Computed values

V$_3$C (Cmcm), (110)-oriented surface, 8.4 Å film
functional: r²SCAN+rVV10
surface formation energy: 3.80 J/m2

Al$_7$P$_5$As$_2$ (Cm), neutral Al monovacancy (site 1 of 7), 42-atom cell, from the pure elements
functional: TM
remark: doubtful: it includes the strain energy of another functional's geometry
defect formation enthalpy ΔH$_f$: 4.98 eV